Simulation summary

monoclinic HfO2, space group P21/c, doped with magnesium (3.12% of cation sites) and containing 1.56% compensating oxygen vacancies, Hf31MgO63 SQS supercell, one configuration, matched to the polar phase's (111) plane at -1% biaxial strain, own lowest-energy orientation by HSE06 on r2SCAN+rVV10 geometries (remark: not checked against measurements; the monoclinic phase is strongly distorted) => computed energy gap (counting any defect levels) 5.62 eV
gas-phase reaction GaCl2(NHEt) → GaCl2 + NHEt by a collision-limit estimate on ωB97M(2)//PBE0-D3(BJ) (remark: not checked against measurements) => log10 of an upper bound on the high-pressure rate constant in s⁻¹ at 200 °C -18.9, log10 of an upper bound on the high-pressure rate constant in s⁻¹ at 300 °C -12.2, log10 of an upper bound on the high-pressure rate constant in s⁻¹ at 400 °C -7.6
layered hexagonal (held flat) AlN with Lu on 8.33% of the cation sites, clamped to the wurtzite phase's (0001) plane at +2% biaxial strain, one quasi-random Al44Lu4N48 cell by r2SCAN (remark: not checked against measurements) => relative energy (wurtzite film = 0) 267.5 meV per formula unit
amorphous oxide of In and Zn in the atomic ratio 1:2, nearest metal to an H on metal at an O vacancy holding one H (charge +1) by LAK on r2SCAN geometries (remark: such values missed their lab check; a learned potential made the glass; some sites include a lasting rearrangement of the glass) => absolute ⁶⁷Zn C_Q (mean of 5 sites where that metal is Zn) 22.1 MHz, smallest absolute ⁶⁷Zn quadrupole coupling constant C_Q among 5 sites occupied by Zn 17.7 MHz, maximum magnitude of the ⁶⁷Zn quadrupolar coupling constant C_Q over 5 sites where that atom is Zn 27.8 MHz, 1σ width of the distribution of zinc-67 quadrupolar coupling (C_Q) magnitudes over 5 Zn sites 4.6 MHz
Mo [Im-3m], solute Cu on the (110) surface, unreconstructed, with the step along [1-11], on the vicinal (5 4 -1) surface with terraces 11.5 Å wide, one Cu per 8.1 Å of step, with Cu in place of a top-layer Mo atom in the terrace's middle by PBEsol => z − z(unrelaxed terrace) -0.12 angstrom, nearest Cu–Mo separation 2.64 angstrom
sapphire (Al2O3), Ga_Al center, most favourable atomic arrangement for each defect charge by HSE06 (remark: the supercell may bias an open shell's anisotropy; not checked against measurements) => formation energy shift per percent of tensile biaxial (001) strain, q = +1, at EF = EV -56 meV/%, dE_f/dε for uniaxial stress ∥ [100] (ε > 0 in tension, q = +1, EF = E_VBM, min. over orientations) -26 meV/%, upper limit over orientations of the formation energy vs. tensile strain slope, uniaxial stress along [100], charge +1, Fermi energy at the valence band edge -16 meV/%
V2N [P-31m], hydrogen diffusing interstitially, over-barrier hopping only, along the fastest axis, (001) in-plane by RPBE + harmonic transition-state theory on rescaled r2SCAN geometries and vibrations (remark: not checked against measurements; reaching this path from the most stable site may cost more) => log10 diffusivity (m²/s, T = 100 °C) -15.4, log10 diffusivity (m²/s, T = 400 °C) -11.3, log10 diffusivity (m²/s, T = 800 °C) -9.5, diffusion activation energy Q (from the slope of the Arrhenius plot at 400 °C) 0.67 eV, log10 D0 (D0 in m²/s, T = 400 °C) -6.3
SiHI(a) → SiI(a) + H(a) on the Si-terminated (112) face of the tetragonal polymorph of MoSi2 by RPBE//rev-vdW-DF2 (remark: not checked against measurements; the surface itself rearranges) => energy of reaction with all species adsorbed separately -0.25 eV
zincblende Si0.5Ge0.5, N_Si center, chemically ordered alloy, total spin moment of 1 μ_B in the 0 charge state and 0 μ_B in the -1 charge state, with the -1 state in a metastable geometry by r2SCAN (remark: the same atoms are lower as another defect; from an extrapolated curve; such barriers missed their lab check, and real ones can be far lower) => ΔEb for hole capture, q = -1 (classical, from potential energy curves along the configuration coordinate) 2.19 eV
reactant complex of the gas-phase reaction MoH2Cp2 + SiH3OH → MoH(OSiH3)Cp2 + H2, singlet; second reactant: a molecular model of a lone silanol, in its smallest model; surface modeled: silica by PBE0-D3(BJ)//ωB97X-D3(BJ) (remark: not checked against measurements) => ΔH(298 K) relative to separated reactants -37.2 kJ/mol
clean Si(001)-2×1, strained by −3.0% in its plane, reaction PH3(g) → PH2* + H* (dissociative adsorption) at the two atoms of one dimer (bare Si and bare Si), 2.22 nm² cell by r2SCAN+rVV10 => R(P-Si) in the transition-state geometry, new bond 2.28 angstrom, R(H-Si) in the transition-state geometry, new bond 2.01 angstrom, d(P–H) at the TS (bond cleaved) 1.59 angstrom, lower bound on the imaginary vibrational wavenumber of the transition state 932 1/cm
initial complex of ScCl3 with SiH(CH3)3 on the gas-phase ligand-exchange pathway to ScHCl2 + SiCl(CH3)3, S = 0 by PBE0-D3(BJ)//ωB97X-D3(BJ) (remark: not checked against measurements) => ΔH(298 K) relative to separated reactants -77.0 kJ/mol
single Na atom on freestanding pristine monolayer GaS, adsorbed state, relaxed by r2SCAN+rVV10 => Bader charge of Na 0.90 e, closest Na–S distance 2.77 angstrom
a 3-atom Ni cluster on bare cubic TaN(100), distorted, lowest form found, unreacted with the surface by RPBE (remark: the same calculation in r2SCAN+rVV10 missed its lab check; a soft, vacancy-free slab, unlike the real crystal) => Eb = [n E_adatom/slab − E_cluster/slab − (n − 1) E_slab]/n 0.44 eV, detachment energy of one atom to an isolated adatom 0.68 eV, ΔE per atom relative to bulk metal 0.97 eV, cluster binding energy per atom with respect to atoms in vacuum (> 0 if bound) 3.17 eV
short-circuited Ru(0001)/Hf0.5Zr0.5O2(111)/Ru(0001) capacitor with a polar Pca2_1 film, 6 cation planes thick, ordered alloy, at -1% biaxial strain, hcp Ru strained to fit the film, abrupt single-domain model, polarization counted from cubic fluorite by LDA on r2SCAN+rVV10 geometries (remark: not checked against measurements) => out-of-plane E-field in the film (negative if depolarizing) 1.4 MV/cm
bilayer WSe2 (bottom)/MoSSe (top, S-Mo-Se going up) with stacking sequence AbA CaC, bottom-up stacking notation, uppercase anions, strained into a commensurate 1×1 cell by HSE06-D3(BJ) on r2SCAN+rVV10 geometries (remark: not checked against measurements) => electrostatic potential of the top vacuum region relative to the bottom one 739.6 mV